Simulation summary

Compound	Space group	System	Functional	Remark	Result	expt.
Ti3Si (001)	P42/n	outermost layer Ti (out of TiSi), subsurface Si (out of TiSi) and Ti	r2SCAN meta-GGA	-	WF 4.1 eV	-
cooperite (PtS)	-	-	r2SCAN meta-GGA	-	formation energy from the elements -0.5 eV/atom	formation enthalpy = -81.6 kJ/mol (cooperite)
CaBiO3	P21/c	Bi vacancy, site 2a at 0 0 0, in equilibrium with the phases into which the crystal would decompose	r2SCAN with HSE06 band edges	further charges may be stable; The perfect crystal gains by a distortion that a defect or a carrier set off in another calculation, so it is probably unstable at 0 K, and these numbers are for the undistorted form	formation energy ΔEf with the Fermi level at the center of the bandgap 1.14 eV	-
stillwellite-type LaSiBO5	P31	Si(B) defect	DD-RSH-CAM	-	ε(1−/1+) − Ev 6.61 eV; Ec − ε(1−/1+) 2.56 eV	-
21R-SiC	R3m	P(C) defect, 3a site (0, 0, 0.13), most favorable growth conditions for the defect	r2SCAN with HSE06 band edges	-	formation energy at the VBM for charge state +1 0.04 eV; formation energy at the VBM for charge state 0 2.71 eV	-
CuBa2F6 (001)	Cmce	outermost layer half a layer of F, subsurface F, from the bulk band edges	HSE06 hybrid DFT	-	electron affinity 3.2 eV	-
CuSrO2 (001)	Cmcm	outermost layer CuSrO2, subsurface CuSrO2	r2SCAN meta-GGA	-	offset of the empty surface band minimum below the bulk CBM 0.31 eV; isotropic surface stress f (tensile positive) 1.6 N/m	-
LuTaO4	I41/a	Ti on Ta's site, in the growth that favours it most	r2SCAN with HSE06 band edges	further charges may be stable	formation energy ΔEf with the Fermi level at the center of the bandgap -0.38 eV	-
Na3SiSe4	P21/c	O(Se) defect, 4e site at (0.34, 0.23, 0.44), most favorable growth conditions for the defect	r2SCAN+rVV10 with HSE06 band edges	further charges may be stable	formation energy at the VBM for charge state 0 1.39 eV	-
Ta2K3AsS11 (010)	Cc	outermost layer S, subsurface 2 K, from the bulk band edges	HSE06 hybrid DFT	-	electron affinity 2.6 eV	-
Ge5Te6	C2/m	(10-1) surface, ending in Ge5Te6 over Ge5Te6	r2SCAN+rVV10	-	WF 4.9 eV	-
m-ZrO2	-	Pb(Zr) defect	HSE06 hybrid DFT	-	ε(2−/0) − Ev 3.04 eV; Ec − ε(2−/0) 2.22 eV	-
Bi2Fe1.5Al2.5O9	Pbam	chemically disordered alloy	r2SCAN+U	-	enthalpy of mixing 12.0 meV/atom; interaction parameter Ω 0.192 eV per shared site; net spin magnetic moment per atom 0.00 μB/atom; mass density 6.26 g/cm³; V/V_Vegard − 1 0.4 %	-
(Gd0.75Dy0.25)2O3	Ia-3	chemically disordered alloy	r2SCAN meta-GGA	-	formation energy from the elements -3.8 eV/atom	-
BeZnTe2 (100)	Pmn21	outermost layer BeZnTe2, subsurface BeZnTe2, from the bulk band edges	r2SCAN+rVV10	-	electron affinity 3.1 eV	-
ordered Ga0.5Al0.5N	P3m1	vacancy-mediated Al self-diffusion, ion charge: 3, path: the easiest	r2SCAN on a learned potential's paths	-	barrier height for migration 2.36 eV	-
K4B10O19H4	C2/c	H(i) defect	r2SCAN with HSE06 band edges	-	ε(1−/1+) − Ev 4.04 eV; Ec − ε(1−/1+) 2.98 eV	-
Ba3MgTa2O9	P-3m1	K on Ba's site, site 2d at 1/3 2/3 0.34	r2SCAN with HSE06 band edges	further charges may be stable	acceptor ionization energy (1−/0) 0.70 eV; Ec − ε(1−/0) 4.16 eV	-
LiB13C2	Imma	Al(C) defect	r2SCAN with HSE06 band edges	-	ZPL (h⁺ capture at q = -1) 2.27 eV; E_rel (h⁺ capture at q = -1) 0.80 eV; mean phonon energy of the q → q + 1 hole-capture transition with q = -1 94 meV; classical barrier height Eb for nonradiative h⁺ capture at q = -1 0.68 eV; luminescence band maximum for radiative capture of a hole by the defect with charge -1 1.47 eV; PL FWHM (300 K, hole capture, initial charge -1) 0.66 eV	-
lithiowodginite (Ta3LiO8)	-	Li(Ta) defect, 8f site at (0.24, 0.09, 0.75)	r2SCAN with HSE06 band edges	-	N_unpaired (q = +4) 0.00; N_unpaired (q = +3) 1; N_unpaired (q = +1) 1; N_unpaired (q = 0) 0.00; N_unpaired (q = -1) 1; N_unpaired (q = -2) 0.00	-
InLa3O6 (110)	Cmc21	outermost layer O, subsurface La	r2SCAN meta-GGA	-	perpendicular relaxation of the outermost oxygen atoms away from the slab's central plane -0.31 Å	-
KAgO	I4/mmm	Ni on Ag's site	r2SCAN with HSE06 band edges	-	N_unpaired (q = +1) 2; N_unpaired (q = 0) 1	-
Sn3CdCs2Se8	P212121	Al(Sn) defect, Wyckoff position 4a (0.23, 0.43, 0.98)	r2SCAN+rVV10 with HSE06 band edges	further charges may be stable	N_unpaired (q = 0) 1; N_unpaired (q = -1) 0.00	-
MgCdGe2As4	I-4	(101) surface, ending in half a plane of As over Cd, from the bulk band edges	r2SCAN+rVV10	-	valence band maximum below the vacuum level 4.8 eV	-
CdMgSi2As4	I-4	Mg(Cd) defect, under the most favorable growth conditions for the defect	r2SCAN with HSE06 band edges	-	formation energy ΔEf with the Fermi level at the center of the bandgap -0.03 eV	-
Al4NiY (010)	Cmcm	outermost layer Al, subsurface Y	r2SCAN meta-GGA	-	WF 4.3 eV	-
M'-TaYO4	-	vacancy-mediated O self-diffusion, ion charge: -2, path: the easiest	r2SCAN on a learned potential's paths	-	barrier height for migration 0.97 eV	-
KSrPS4	Pnma	(010) surface, ending in half a plane of S over KSrPS2, from the bulk band edges	HSE06 hybrid DFT	-	valence band maximum below the vacuum level 6.4 eV	-
V2MgAg2BaO8 (11-20)	P-3	outermost layer half a layer of O, subsurface half a layer of O and O	r2SCAN meta-GGA	-	offset of occupied surface levels above the VB edge 0.22 eV; offset of the empty surface band minimum below the bulk CBM 0.11 eV; isotropic surface stress f (tensile positive) -0.2 N/m	-
hafnon (HfSiO4)	-	Y(Hf)–N(O) complex	HSE06 hybrid DFT	N_O–Y_Hf(+4) may not be converged; the host may rearrange around N_O–Y_Hf(+4); N_O(+5) may not be converged; the host may rearrange around N_O(+5)	binding energy Eb (EF at the VBM, > 0 is attractive) 1.41 eV	-
ZrCa2O4	Pbam	V(Zr)[0] defect, Zr-rich	r2SCAN meta-GGA	-	defect formation enthalpy ΔHf 16.1 eV	-
InBiBa2Se5	Cmc21	Mg(In) defect, under the most favorable growth conditions for the defect	r2SCAN+rVV10 with HSE06 band edges	further charges may be stable	formation energy at the VBM for charge state +1 0.39 eV; formation energy at the VBM for charge state -1 0.88 eV	-